Compound, Symmetry, Case, Functional, Remark, Result
TaW6, I4/mmm, "(100) surface, 4.8 Å film", hybrid DFT (HSE06), doubtful: it includes the strain energy of another functional's geometry, surface energy 4.43 J/m²
(110) Nb2V2C3 surface, C2/m, 8.7 Å thick, PET-MAD-S 1.6 (machine-learned potential), -, surface energy 3.19 J/m²
(100) CoCuAl surface, P2_1/m, 3.8 Å thick, HSE03, doubtful: it includes the strain energy of another functional's geometry, surface energy 1.71 J/m²
Zr2N2Te, P6_3/mmc, "bismuth substituting for tellurium (Bi_Te), site fraction 1/6", OFR2, -, density of states within about 0.4 eV of the Fermi level 0.154 states/eV per atom
(100) PuOBr surface, P4/nmm, 8.1 Å thick, PBEsol+SOC, doubtful, density of states within about 0.2 eV of the Fermi level 1.805 states/eV per atom
Ti5Co, P63/mmc, -, DFT (PBEsol), without LO-TO splitting, highest zone-center phonon frequency 351 cm⁻¹
(100) WTaAs3 surface, C2/m, 22.1 Å thick, r2SCAN+SOC, -, theoretical band gap 0.00 eV
Mg2Ag3Cd3, P-6m2, "neutral silver-on-magnesium antisite (Ag_Mg) (site 2 of 2), 24-site supercell, all Δμ = 0 relative to the elemental phases", DFT (PBEsol), -, formation energy 0.41 eV
ZrNbNO3, P21, "(100) surface, 14.9 Å film", DFT (r2SCAN), -, surface energy 1.37 J/m²
HCoOCl, P63mc, -, DFT (PBEsol), -, net magnetic moment 0.75 μB per atom
Mg2NiBr6, C2/m, "chlorine substituting for bromine (Cl_Br) (next to 2 Mg and 1 Ni), site fraction 1/18", DFT (r2SCAN), -, net spin moment of the cell 6 μB; largest spin moment on one atom 1.565 μB
orthorhombic MnNiGe, Pnma, "neutral Ni vacancy, 24-atom cell, from the pure elements", r2SCAN+rVV10, doubtful: it includes the strain energy of another functional's geometry, formation energy 1.19 eV
LaCu2Bi2S2O4, I4/mmm, -, MS-PBEl, -, density of states within about 0.4 eV of the Fermi level 0.363 states/eV per atom
Mg4ZrNb3N8, R-3m, -, DFT (r2SCAN), -, lattice constant a 6.188 Å; lattice constant c 15.45 Å
AgGa3As2Se2, P-4m2, "calcium substituting for silver (Ca_Ag), site fraction 1/4", BEEF-vdW, -, substitution energy -2.53 eV
Ni8PtSi3, P1, near configuration, GAM, -, density of states within about 0.4 eV of the Fermi level 0.717 states/eV per atom
HfZrN, P2/m, -, hybrid DFT (HSE06), -, volume 15.9 Å³ per atom
W4Mo4SeSTe14, P1, -, DFT (LDA), doubtful: it includes the strain energy of another functional's geometry, formation energy -0.27 eV per atom
PtZn, Pmmn, -, HSE12s, -, density of states within about 0.4 eV of the Fermi level 0.259 states/eV per atom
Mn6Co5Ge, Cmmm, "(010) surface, 6.0 Å film", DFT (PBEsol), -, surface energy 2.78 J/m²
(10-10) CoPtCu4 surface, P-3m1, 13.5 Å thick, BEEF-vdW, -, work function 4.92 eV
HgZn3S4, Pmn2_1, -, hybrid DFT (HSE06), -, lattice constant a 7.831 Å; lattice constant b 6.779 Å; lattice constant c 6.422 Å
CoNi3Cu10, C2, -, HISS, -, net magnetic moment 0.15 μB per atom
Rb3Li2I5, Immm, -, r2SCAN+D3(BJ)-ATM, -, formation energy -1.77 eV per atom
In2Al, C2/c, -, DFT (PBEsol), -, density of states within about 0.2 eV of the Fermi level 0.434 states/eV per atom
(001) NbMo2 surface, I4/mmm, 14.3 Å thick, DFT (LDA), -, work function 4.21 eV
RhAl3, P6_3/mmc, -, SG4, -, density of states within about 0.4 eV of the Fermi level 0.224 states/eV per atom
Mg2HfIn, P4/mmm, "neutral In-on-Mg antisite, 32-atom cell", DFT (PBEsol), -, density of states within about 0.4 eV of the Fermi level 0.423 states/eV per atom
ScSbSe3, -, ultrathin sheet, SOGGA, -, ionization potential 5.17 eV
2H-MoS2, -, "lanthanum substituting for molybdenum (La_Mo), site fraction 1/8", HLE16, -, largest spin moment on one atom 1.012 μB
U2Fe2Sn, P4/mbm, -, MACE-MPA-0 (machine-learned potential), -, formation energy -0.14 eV per atom
WAl12, Im-3, "silicon substituting for tungsten (Si_W), site fraction 1/4", hybrid DFT (HSE06), -, density of states within about 0.4 eV of the Fermi level 0.260 states/eV per atom